MoO2Cl2 adsorbed on a full inhibitor layer of phenol (bound by phenol → C6H5O* + ½ H2; 2.6 per nm²), less one molecule per cell, on pristine Mo(110) (1.54 nm² periodic slab model) was studied in r2SCAN+rVV10, where its shortest distance from the molecule's O to the surface's Mo equals 1.96 Å, its shortest distance from the molecule's Mo to the surface's Mo equals 2.57 Å, its height of the precursor's Mo above the undisturbed layer's top heavy atom equals -0.2 Å and its net Bader charge of the adsorbed molecule equals -1.92 e.